Within r²SCAN, Y6GeS5 (C2/m) is found to have an imaginary part of the interband dielectric function at 0.5 eV of 22, an imaginary part of the interband dielectric function at 0.75 eV of 6.0, an imaginary part of the interband dielectric function at 1 eV of 2.5, an imaginary part of the interband dielectric function at 1.25 eV of 1.4, an imaginary part of the interband dielectric function at 1.5 eV of 1.1 and an imaginary part of the interband dielectric function at 2 eV of 1.7.
Within r²SCAN, hexagonal CaIrB (P-6m2, no. 187) is found to have an imaginary part of the interband dielectric function at 3 eV of 17 and an imaginary part of the interband dielectric function at 5 eV of 5.9.
Within r²SCAN, tetragonal CaIn8 (I4/mmm, no. 139) is found to have an imaginary part of the interband dielectric function at 3 eV of 5.6 and an imaginary part of the interband dielectric function at 5 eV of 1.6.
monoclinic BaPd2Sb2 (P21/m, no. 11) was studied in r2SCAN+rVV10, where its imaginary part of the interband dielectric function at 3 eV equals 8.0 and its imaginary part of the interband dielectric function at 5 eV equals 7.7.
tetragonal Zr5Ge2Te (I4/mcm, no. 140) was studied in r²SCAN, where its imaginary part of the interband dielectric function at 0.5 eV equals 69, its imaginary part of the interband dielectric function at 0.75 eV equals 31, its imaginary part of the interband dielectric function at 1 eV equals 29, its imaginary part of the interband dielectric function at 1.25 eV equals 26, its imaginary part of the interband dielectric function at 1.5 eV equals 22 and its imaginary part of the interband dielectric function at 2 eV equals 18.
Within r2SCAN+rVV10, monoclinic Ra3Mg2Sb4 (C2/m, no. 12) is found to have an imaginary part of the interband dielectric function at 3 eV of 13 and an imaginary part of the interband dielectric function at 5 eV of 8.0.
Ti6IrN4 (Cmcm) was studied in r²SCAN, where its imaginary part of the interband dielectric function at 0.5 eV equals 79, its imaginary part of the interband dielectric function at 0.75 eV equals 40, its imaginary part of the interband dielectric function at 1 eV equals 35, its imaginary part of the interband dielectric function at 1.25 eV equals 32, its imaginary part of the interband dielectric function at 1.5 eV equals 27 and its imaginary part of the interband dielectric function at 2 eV equals 19.
orthorhombic BaPd3Ge (Imma, no. 74) was studied in r²SCAN, where its imaginary part of the interband dielectric function at 0.5 eV equals 27, its imaginary part of the interband dielectric function at 0.75 eV equals 18, its imaginary part of the interband dielectric function at 1 eV equals 19, its imaginary part of the interband dielectric function at 1.25 eV equals 15, its imaginary part of the interband dielectric function at 1.5 eV equals 15 and its imaginary part of the interband dielectric function at 2 eV equals 16.